## SiC (space group F4̄3m, #216), H interstitial at the (111) intrinsic stacking fault, charge +1
HSE06 on r2SCAN geometries (VASP) results
remark: not checked against measurements; uncertain by about 0.01 eV from the potential step across the fault
minimum segregation energy over sites in the planar fault, for the side of the polar fault on which the defect has the lower energy, negative if bound to the fault: 0.032 eV
minimum segregation energy over sites near the planar fault, for the side of the polar fault on which the defect has the lower energy, negative if bound to the fault: -0.018 eV

## TaSi2 (space group P6222), Ta vacancy at the stacking fault on (0001), with a shift of 1/6[2-1-10]
PBEsol on r2SCAN geometries results
remark: not checked against measurements
segregation energy at the site closest to the fault plane (negative = bound): 0.604 eV
minimum segregation energy among sites near the fault, negative if attractive: 0.253 eV

## substitutional Sb impurity at a lattice site 2.2 Å beneath the (0001) surface of Ti
BEEF-vdW on rescaled rev-vdW-DF2 geometries results
remark: the same calculation in rev-vdW-DF2 missed its lab check on pure metals; magnetic, but relaxed without spin; reference state: magnetic, but relaxed without spin
segregation energy relative to the equivalent site 4.5 Å below the surface (negative if this site is favored): 0.41 eV

## Ru (space group P6₃/mmc, #194), Co replacing Ru at the peak of the γ-surface path for a 1/3[1̄21̄0] displacement on (101̄0)
PBEsol on r2SCAN geometries results
remark: not checked against measurements; this method finds another magnetic state
segregation energy at the site closest to the fault plane (negative = bound): 0.092 eV
minimum segregation energy among sites near the fault, negative if attractive: -0.132 eV

## Al₃Sc (space group Pm3̄m, #221), Co replacing Al at the coherent twin interface with (111) twin plane
RPBE on r2SCAN geometries results
remark: not checked against measurements; this method finds another magnetic state
segregation energy at the site closest to the fault plane (negative = bound): -0.171 eV

## Pt (space group Fm-3m), Ti on Pt's site at the top of the slip by 1/6[11-2] on (111)
PBEsol on r2SCAN geometries results
remark: not checked against measurements; the reference site may not be converged
segregation energy at the site closest to the fault plane (negative = bound): -0.004 eV
minimum segregation energy among sites near the fault, negative if attractive: -0.068 eV

## GaN (space group P6₃mc, #186), Li on an interstitial site at the deformation-type I2 stacking fault on (0001), charge +1
HSE06 on r2SCAN geometries results
remark: not checked against measurements
minimum segregation energy over sites in the planar fault, for the side of the polar fault on which the defect has the lower energy, negative if bound to the fault: -0.278 eV

## ZnO (space group P6₃mc, #186), nitrogen on the oxygen site at the (101̄0) inversion domain boundary (IDB*), charge -1
r2SCAN results
remark: not checked against measurements
segregation energy at the site closest to the fault plane (negative = bound): 0.128 eV
minimum segregation energy among sites near the fault, negative if attractive: -0.049 eV